Q: What does GFN1-xTB (tight binding) give for fluorite-type CoSi2 (under biaxial strain of -1% in the (001) plane)?
A: The strain energy per atom is 1.054 meV per atom and the mean in-plane normal stress in the tension-positive convention is -1.347 GPa.

Task: estimate the MACE-MPA-0 (machine-learned potential) result for a freestanding sheet of WS2 (uniaxial strain of +3% parallel to the shortest primitive vector).
Answer: strain energy per atom 10.62 meV per atom and uniaxial membrane stress (negative in compression) 3.706 N/m

Task: estimate the SevenNet-0 (machine-learned potential) result for GeSiN2O (P2_1, monoclinic) (+3% biaxial (100) strain at constant perpendicular cell length).
Answer: strain energy per atom 18.50 meV per atom and mean in-plane normal stress in the tension-positive convention 7.454 GPa

Q: What does DFT (LDA) give for a sheet of Ge2SSe (+1.2% biaxial strain in its plane)?
A: The strain energy per atom is 2.459 meV per atom and the avg. in-plane σ2D (tension > 0) is 0.821 N/m.

Q: What does PET-OMAD-S (machine-learned potential) give for In2NP (P3m1, trigonal) (sheared by +2.25% between the [11-20] and [0001] axes)?
A: The strain energy per atom is 0.874 meV per atom and the stress in shear is 0.606 GPa.

Task: estimate the DFT-PBE result for NaBaTiBiO6 (F-43m) (+2% uniaxial strain along [001], other dimensions held).
Answer: strain energy per atom 3.855 meV per atom and uniaxial stress (+ tensile, − compressive) 4.637 GPa

Task: estimate the DFT-PBE result for Ba2ZrTiO6 (P4/mmm, tetragonal) (under biaxial strain of +2% in the (001) plane) (remark: doubtful).
Answer: strain energy per atom 10.17 meV per atom

Task: estimate the GFN1-xTB (tight binding) result for SnGe (R-3m) (+2% biaxial strain in the (0001) plane).
Answer: strain energy per atom 5.745 meV per atom and mean in-plane normal stress in the tension-positive convention 1.446 GPa

Q: What does SevenNet-0 (machine-learned potential) give for ordered W0.5Mo0.5N (Pmm2, orthorhombic) (uniaxial strain ε = +0.75% along [100])?
A: The strain energy per atom is 0.508 meV per atom and the uniaxial stress (+ tensile, − compressive) is 2.071 GPa.

Task: estimate the PET-OMAD-S+D3(BJ) (machine-learned potential) result for Cd2Mg6S5Se3 (P3m1, trigonal) (under biaxial strain of -1.5% in the (0001) plane).
Answer: strain energy per atom 2.866 meV per atom and mean in-plane normal stress in the tension-positive convention -1.295 GPa

Q: What does DFT-PBE give for ordered Sn0.125Ge0.125Si0.75 (P-42m, tetragonal) (uniaxial strain ε = +2.25% along [110])?
A: The strain energy per atom is 4.526 meV per atom and the uniaxial stress (+ tensile, − compressive) is 2.857 GPa.

Task: estimate the PET-OMat-S (machine-learned potential) result for Ni3Ga4 (C2/m, monoclinic) (sheared by +4.5% between the [010] and [100] axes).
Answer: strain energy per atom 2.107 meV per atom and stress in shear 1.002 GPa